r2SCAN+D4 predicts that a (11$\bar{2}$0) slab of rhombohedral Cd$_{5}$S$_{3}$Se$_{2}$ in R$\bar{3}$m, No. 166 (4.0 Å thin film) has an ionization energy of 5.60 eV. DFT-PBEsol gives a (11$\bar{2}$0) slab of rhombohedral NaNCO in R3m, No. 160 (6.9 Å thin film) an ionization energy of 6.26 eV. hybrid DFT (HSE06) predicts that a neutral tellurium-on-selenium antisite in a sheet of WSeTe (cell size N$_{atoms}$ = 36) (remark: doubtful) has an ionization energy of 5.59 eV. DFT (r2SCAN) predicts that the (100) surface of AlTaO4 in C2/m (5.8 Å film) has an ionization energy of 7.97 eV. DFT-PBEsol gives a film, in (0001) orientation, of CaMg$_{2}$Sb$_{2}$ (calcium magnesium antimonide) (roughly 8 Å in thickness, outermost Mg sites occupied by Pb) an ionization energy of 3.24 eV. r2SCAN+D3(BJ) gives a (110) slab of zinc-blende CuCl (9.4 Å thin film) an ionization energy of 5.35 eV. DFT-PBEsol predicts that a (100) slab of monoclinic HfSnS$_{4}$ (hafnium tin sulfide) in P2$_{1}$, No. 4 (12.4 Å thin film) has an ionization energy of 6.48 eV. HSE06@PBE predicts that a (11$\bar{2}$0) slab of hexagonal Li$_{3}$P in P6$_{3}$/mmc, No. 194 (10.6 Å thin film) has an ionization energy of 4.63 eV. In the lab, SiO2 (amorphous) shows an ionisation energy of 9.4 eV. rev-vdW-DF2 gives the (001) surface of α-cristobalite SiO2 in P41212 (8.8 Å film) an ionization energy of 8.26 eV. HSE06@PBE gives the (100) surface of RbNaLi2O2 in Pmn21 (5.2 Å film) an ionization energy of 3.94 eV. PBE+D3(BJ) gives a sheet of Sn2PtS2Se4 in Cm (2 layers) (remark: doubtful) an ionization energy of 5.66 eV. DFT (LDA) gives a nanosheet of PtSn$_{3}$S$_{2}$Se$_{6}$ (remark: doubtful) an ionization energy of 6.02 eV. DFT-PBE gives a (11$\bar{2}$0) slab of trigonal AgCuBr$_{2}$ (silver copper bromide) in P3m1, No. 156 (8.3 Å thin film) an ionization energy of 5.29 eV. PBE+D3 predicts that a (11$\bar{2}$0) slab of rhombohedral Ga$_{2}$O$_{3}$ (gallium oxide) in R$\bar{3}$, No. 148 (7.6 Å thin film) has an ionization energy of 7.73 eV. DFT (LDA) gives a nanosheet of rhombohedral Bi$_{2}$SeTe$_{2}$ in R3m, No. 160 (1-layer) (remark: doubtful) an ionization energy of 6.09 eV. PBE0@PBE gives a nanosheet of tetragonal CdCl$_{2}$ (cadmium chloride) in P$\bar{4}$m2, No. 115 (1-layer) an ionization energy of 9.35 eV. DFT-PBE predicts that a (100) slab of tetragonal Zr$_{4}$CAs$_{4}$ in I4/mmm, No. 139 (9.3 Å thin film) has an ionization energy of 4.41 eV. DFT-PBE predicts that the (11-20) surface of HgZnS2 in R3m (6.0 Å film) has an ionization energy of 5.90 eV. HSE06@PBE gives a sheet of BiSb3Se6 an ionization energy of 5.72 eV. DFT-PBEsol predicts that a (100) slab of tetragonal NbNO in I4$_{1}$md, No. 109 (5.9 Å thin film) has an ionization energy of 6.27 eV. PW91 predicts that the (100) surface of orthorhombic MgSiN2 in Pna21 (8.0 Å film) has an ionization energy of 4.82 eV. HSE06@PBE gives a (11$\bar{2}$0) slab of trigonal CdHgZnS$_{3}$ (cadmium mercury zinc sulfide) in P3m1, No. 156 (4.1 Å thin film) an ionization energy of 6.62 eV. hybrid DFT (HSE06) gives a (100) slab of layered perovskite TiLaKO$_{4}$ (9.5 Å thin film) an ionization energy of 5.30 eV. PBEsol+D3(BJ) gives a nanosheet of rhombohedral In$_{2}$TeSe in R3m, No. 160 (2 layers thick) (remark: doubtful) an ionization energy of 5.09 eV.